Li₄SeO₅ (space group C2/c, no. 15) | PBEsol+U | computed widest gap near the Fermi level: 2.674 eV | computed gap between filled and empty levels: 2.674 eV
NbLa₂NaO₆ (space group R3, no. 146), neutral niobium-on-lanthanum antisite (site 2 of 2), 30 atoms per supercell | DD-r2SCANH | computed gap between filled and empty levels: 2.695 eV